Simulation summary

a Ge•(Si₂Ge) dangling bond near the relaxed Si0.75Ge0.25(001)/SiO2 boundary (1.4 Å into the Si0.75Ge0.25 from interface 1, total charge 0, reaction: Ge• + HF → Ge-F + H) was studied in r2SCAN+rVV10 (remark: one path at one site in one model; the released atom ends up bonded, not free; not checked against measurements), where its initial-state energy relative to the isolated neutral dangling bond and gas-phase HF equals -0.32 eV, its transition-state energy, E_TS, with the bare neutral dangling bond and HF in the gas phase as the energy zero equals 1.34 eV and its E_FS − E(DB⁰) − E(HF, gas) equals 0.23 eV.
Within HISS, a Ge dangling bond (backed by two Si and one Ge) near the interface of SiO2 on relaxed Si0.5Ge0.5(001) (0.5 Å into the Si0.5Ge0.5 from interface 2, total charge 0, reaction: Ge• + HF → Ge-F + H) (remark: one path at one site in one model; the released atom ends up bonded, not free; not checked against measurements) is found to have an initial-state energy relative to the isolated neutral dangling bond and gas-phase HF of 0.00 eV, a transition-state energy, E_TS, with the bare neutral dangling bond and HF in the gas phase as the energy zero of 1.32 eV and an E_FS − E(DB⁰) − E(HF, gas) of -0.01 eV.
a near-interface Ga dangling bond with three N back-bonds at HfO2/GaN(0001) (0.7 Å into the GaN from interface 1, the Ga face, (0001), of GaN against HfO2, total charge 0, reaction: Ga• + HF → Ga-F + H) was studied in r2SCAN+rVV10 (remark: one path at one site in one model; the released atom ends up bonded, not free; not checked against measurements), where its initial-state energy relative to the isolated neutral dangling bond and gas-phase HF equals -0.50 eV and its transition-state energy, E_TS, with the bare neutral dangling bond and HF in the gas phase as the energy zero equals 0.25 eV.